Computed values

Q: What does r2SCAN+rVV10 give for Ag1 Mg2 Pd1 Sb1 Sn1 (Pmm2, No. 25)?
A: The smallest principal plasma frequency ħω_p is 5.20 eV, the principal plasma energy ratio ħω_p,mid/ħω_p,max is 0.99, the solar-weighted absorptance of a planar surface is 38 %, the visible light transmittance of a film 10 nm thick is 71 %, the −ε′/ε″ (633 nm) is 0.92 and the R(633 nm) is 51 %.

Q: What does the Boltzmann equation for a metal (r2SCAN, scaled by Ziman's formula, with PBEsol's spin-orbit correction) give for Al7 Ir8 Mg1 (P4/mmm, No. 123)?
A: The phonon contribution to the resistivity at 77 K from Ziman's formula with the r2SCAN functional and any spin-orbit coupling (SOC) correction is 0.27 μΩ·cm.

Q: What does r2SCAN+rVV10, from the optical spectrum give for Tl3TaS2 (R3m)?
A: The Drude plasma energy ħω_p is 5.63 eV.

Task: estimate the r2SCANh result for beta-NaFeO2-type MgSiN$_2$.
Answer: atomic volume 10.5 Å³ per atom